Computed values

| compound | case | method | result |
|---|---|---|---|
| prereaction complex for gas-phase formation of RuH3(CH3O)(PF3)3 from RuH2(PF3)3 and CH3OH by oxidative addition (OA) | multiplicity = 1 | ωB97X-D3(BJ) | O–H distance (bond broken in the reaction) 0.96 Å; Mayer bond index of the O-H bond that the reaction cleaves 0.94; Ru–O distance (bond formed in the reaction) 2.22 Å; ruthenium-oxygen bond order from Mayer analysis for the bond that the reaction forms 0.31; Ru–H distance (bond formed in the reaction) 2.67 Å; ruthenium-hydrogen bond order from Mayer analysis for the bond that the reaction forms 0.00 |
| the gas-phase abstraction V(N(CH3)2)4 + OH → V(CH3NCH2)(N(CH3)2)3 + H2O | - | ωB97X-D3(BJ) | newly formed O–H bond distance in product 2 0.96 Å; Mayer bond order of the second product's new oxygen–hydrogen bond 1.00; Hirshfeld (stockholder) charge on the second product's O atom -0.33 e |
| the reactant complex of the gas-phase oxidative addition Ru(CH2CHCH2)2 + H2O → RuH(CH2CHCH2)2(OH) | singlet | ωB97X-D3(BJ) | O–H distance (bond broken in the reaction) 0.97 Å; Mayer bond index of the O-H bond that the reaction cleaves 0.97; Ru–O distance (bond formed in the reaction) 2.24 Å; ruthenium-oxygen bond order from Mayer analysis for the bond that the reaction forms 0.26; Ru–H distance (bond formed in the reaction) 2.66 Å; ruthenium-hydrogen bond order from Mayer analysis for the bond that the reaction forms 0.00 |
| abstraction Nb(CH3)3Cl2(g) + O(g) → Nb(CH2)(CH3)2Cl2(g) + OH(g) | - | ωB97X-D3(BJ) | newly formed O–H bond distance in product 2 0.98 Å; Mayer bond order of the second product's new oxygen–hydrogen bond 0.99; Hirshfeld (stockholder) charge on the second product's O atom -0.17 e |